Calculated properties

Formula, System, Functional, Shortest Al-Al internuclear distance in the cluster [Å], d_min to surface C [Å], Σq_Bader over the cluster atoms [e], net Hirshfeld spin moment of the cluster [Bohr magnetons], "Cluster–support adhesion energy, E_adh (gas-phase cluster fixed in the adsorbed geometry as reference, positive for binding) [eV]"
Al_6 cluster on the clean TaC(100) surface, most stable 3D or vertical isomer, r2SCAN+rVV10, 2.59, 2.01, 3.12, 0.0, 11.75